Simulation summary

Q: What does GGA-PBEsol give for a nanosheet of MoWS4 (+1.5% biaxial strain in its plane) (remark: without LO-TO splitting)?
A: The top optical phonon is 453 cm-1.

Task: estimate the MACE-MPA-0 (machine-learned potential) result for orthorhombic In3GaP4 in Amm2, no. 38 (+3.38% shear strain between [100] and [010]) (remark: without LO-TO splitting).
Answer: top optical phonon 333 cm-1